Calculated properties

Si, substitutional indium paired with substitutional platinum, μ_tot(q = 0) = 1 μB, μ_tot(q = -1) = 0 μB / r2SCAN (remark: such values missed their lab check) / emission width at 0 K (hole capture at charge -1) 0.09 eV
C (Fd-3m), Si on C's site next to interstitial H, net spin 1 μB at charge 0 and 0 μB at charge -1, in a metastable form at charge -1 / HISS (remark: the pair isn't bound at some charges; such values missed their lab check) / emission width at 0 K (electron capture at charge 0) 0.33 eV / emission width at 0 K (hole capture at charge -1) 0.31 eV